First-principles data

At the HSE06 level, O on N's site with added H near the interface of Si3N4 on the polar faces of GaN (1.4 Å into the GaN from interface 1, the Ga face, (0001), of GaN against Si3N4) (remark: one site in one model; not checked against measurements) shows a binding energy (bound if positive) versus interstitial H at a depth of 4.9 Å in GaN, Fermi energy at the CBM of GaN of 1.76 eV.

According to HSE06, Mn on Si's site in 3C-SiC (F-43m) (3C polytype, charge +1, spin 1, about Td symmetry, nucleus: Si with 4 C at 1.88 to 1.89 Å, 4.36 Å from the atom with the most spin, mean of 6 alike) (remark: may be spin-contaminated; the isotropic part lacks core polarization) has a Fermi-contact hyperfine coupling a for silicon-29 of -0.58 MHz and a ²⁹Si anisotropic HFCC A_aniso (A∥ = A_iso + 2A_aniso) of -0.23 MHz.

At the r2SCAN on HSE06 geometries level, a complex of an In vacancy and a W substitutional on In in IGZO (P2/m) (Ga and Zn ordered in rows, charge -1, spin 1/2, on the In site with 6 O at a mean 2.19 Å and the In site with 6 O at a mean 2.19 Å, about C1 symmetry, nucleus: Ga with 5 O at 1.87 to 2.17 Å, 3.57 Å from the atom with the most spin) (remark: sensitive to the k-mesh; the isotropic part lacks core polarization; in a test radical the isotropic part was over 25% off the all-electron value) shows an isotropic hyperfine parameter a(⁶⁹Ga) of 72.0 MHz and a dipolar hyperfine coupling T(⁶⁹Ga) (A∥ = A_iso + 2T) of 2.64 MHz.

According to r2SCAN molecular dynamics, the recoil ejection of SiHO from the surface of Si0.5Ge0.5(100)-(2×1) with one H per dimer atom plus 3.3 additional O per nm² (kick along the outward normal to the group SiHO as a whole with ligands that it shared with its neighbours, which has 1 Si-Ge, 1 Si-O and 1 O-Si bonds to the surface and whose Si lies 1.36 Å below the highest atom, 1.22 nm² cell at 0 K, one trajectory after a recoil of 11.79 eV) has a SiHO height at 7.86 fs relative to its initial position of 0.530 Å, a SiHO height at 16.75 fs relative to its initial position of 1.02 Å, a SiHO height at 28.75 fs relative to its initial position of 1.53 Å, a SiHO height at 43.75 fs relative to its initial position of 2.02 Å, a SiHO height at 63.25 fs relative to its initial position of 2.51 Å and a SiHO height at 88.75 fs relative to its initial position of 3.01 Å.

At the r²SCAN level, a suspended (100)-oriented film, 0.21 nm in thickness, of dimolybdenum nitride (I4_1/amd) (1 atomic layer) (remark: this method missed its lab check on elements' work functions; magnetic here, unlike the bulk, perhaps spuriously) shows a work function Φ of 4.70 eV.

At the r2SCAN+rVV10 with HSE06 band edges level, Rh on Sb's site in BiSbTe3 (P2/m) (an ordered alloy, in the growth that favours it most, with chemical potentials relative to the elements of -1.4 eV for Rh and -0.27 eV for Sb) (remark: an unsure finite-size correction; the defect may not keep this charge in a larger cell; not checked against measurements) shows a formation energy in the -1 charge state with the Fermi level at the valence band maximum of 1.82 eV and a formation energy in the -2 charge state with the Fermi level at the valence band maximum of 2.62 eV.

At the r2SCAN ΔSCF on r2SCAN+rVV10 geometries level, a Cl atom (bonded to Si) of intact adsorbed SiH2Cl2 on OH-terminated m-ZrO2(-111) (4.5 bridging OH nm⁻²) (coverage 0.75 per nm²) (remark: its lab check passed, but had no case like this; at best metastable, as a reacted form is lower; a bond of the surface opens) shows a Cl 2p3/2 binding energy (referenced to the vacuum level of the adsorbate-free surface, calibrated to one measured line) of 202.92 eV.

According to HSE06, Si substituting for Al, with H added, near the a-Al2O3/a-InGaZnO4 interface (0.9 Å into the amorphous Al2O3 from interface 1) (remark: one site in one model; the passivant doesn't stay bonded at the defect) has a net spin magnetic moment in charge state +1 of 1 Bohr magnetons and a largest atomic Hirshfeld spin population, on H, charge state +1 of 0.57 Bohr magnetons.